Computed values

compound, space group, system, theory, remark, result
CsNaZnS₂, C2/c, "(1 0 0) surface, 10.0 Å thick", hybrid DFT (HSE06), -, mean distance to the nearest neighbour 2.612 Å; distance between the film's outermost nuclei 8.993 Å; shortest distance between two atoms 2.298 Å
InGa₅N₆, C2, -, PET-OMat-S+D3(BJ) (machine-learned potential), -, volume 12.2 Å³ per atom
HfFeRhIn, F-43m, "Si substituting for In, 1 in 8", DFT (r2SCAN), -, lattice constant a 6.284 Å; mean distance from the doped site to its 8 nearest neighbours 2.615 Å; change in volume per atom -1.571 %
Na₂Tl₃Br₅, C2/m, "(1 1 0) surface, 8.4 Å thick", PET-OMat-S (machine-learned potential), -, surface energy 0.18 J/m²
MoO₂, Fm3̄m, "(1 1 0) surface, 8.7 Å thick", DFT-PBEsol, doubtful: two programs disagree under PBEsol, magnetic moment 0.66 μB per atom
ZrSe₂I₂, C2/m, "2D sheet, layer count 4", rVV10, -, electron affinity 4.74 eV
Sr₂ZnSb₂, Cmc2₁, "(1 0 0) surface, 9.2 Å thick", PET-MAD-S 1.6 (machine-learned potential), -, surface energy 0.80 J/m²
InTiF₅, Imm2, -, DFT (r2SCAN), -, hole mass (harmonic mean over directions) 0.909 m_e
ordered Cs₀.₅Li₂.₅Bi, P3m1, -, DFT-PBEsol, -, density 4.335 g/cm³; mean distance to the nearest neighbour 2.880 Å; lattice constant a 4.829 Å; lattice constant c 11.11 Å; mean distance from Li to its 6 nearest neighbours 2.932 Å
GaAl4AsSb4, Imm2, -, PET-OMat-S (machine-learned potential), -, bulk modulus 50 GPa
Pt₃Cu₂, R3̄m, -, DFT (r2SCAN), -, density of states within about 0.4 eV of the Fermi level 0.779 states/eV per atom
Mo₃Cr₄, I4/mmm, "(1 1 0) surface, 6.3 Å thick", hybrid DFT (HSE06), doubtful: it includes the strain energy of another functional's geometry, surface energy 3.39 J/m²
Sr₃Ti₂RuO₉, Cmmm, -, DFT (r2SCAN), -, lattice constant a 5.531 Å; lattice constant b 16.60 Å; lattice constant c 3.918 Å
In₂GaAlTe₄, I4̄2m, "(1 0 0) surface, 16.6 Å thick", DFT (LDA), "doubtful: the cells may differ in a second way, such as a distortion that only some of them made, so their differences needn't come from the stated change", electron affinity 5.03 eV
MgCdZnSe₂S, C2, -, DFT-PBEsol, -, mean distance from S to its 4 nearest neighbours 2.423 Å; mean distance from Se to its 4 nearest neighbours 2.556 Å
Pb₈Sn₂S₅Se₅, P1̄, "Sn_Pb× (site 4 of 4), 40-atom cell, μi = μi(pure element)", PET-MAD-S 1.6 (machine-learned potential), "doubtful: the cells may differ in a second way, such as a distortion that only some of them made, so their differences needn't come from the stated change", formation energy 0.54 eV
MgSc2Co, P4/mmm, "Zr substituting for Sc, 1 in 16", r2SCAN+rVV10, -, net spin moment of the cell 9.166 μB; largest spin moment on one atom 1.481 μB
InCrO₃, R3̄, -, SevenNet-0 (machine-learned potential), -, elastic constant C44 64.20 GPa; Poisson's ratio (Hill average) 0.350; longitudinal speed of sound in a polycrystal 6.540 km/s; transverse speed of sound in a polycrystal 3.145 km/s; elastic Debye temperature 463.6 K
YSc4Ir5, P4/mmm, "(101) surface, 9.5 Å film", DFT-PBEsol, -, surface energy 2.43 J/m²
stannite Cu₂CdSnSe₄, I4̄2m, "Mn_Cu, 6.25% Mn substitution", DFT (r2SCAN), "doubtful: the moment doesn't fit the electron count, so bands are partly filled on this k-mesh", calculated gap between filled and empty levels 0.000 eV
In₅P₃S₃, Pm, "Tl_In (next to 1 P and 3 S), site fraction 1/15", r2SCANh, -, calculated widest gap near the Fermi level 1.606 eV; calculated gap between filled and empty levels 1.606 eV
SrSnTeO6, P312, "(11-20) surface, 5.3 Å film", hybrid DFT (HSE06), -, ionization energy 7.26 eV
TiAg₂Al, P4/mmm, "(1 1 0) surface, 4.2 Å thick", DFT-PBEsol, -, density of states within about 0.2 eV of the Fermi level 0.834 states/eV per atom; largest spin moment on one atom 0.980 μB
KNa₂P, Pmmn, "(0 1 0) surface, 12.8 Å thick", DFT (r2SCAN), -, calculated smallest direct gap 0.732 eV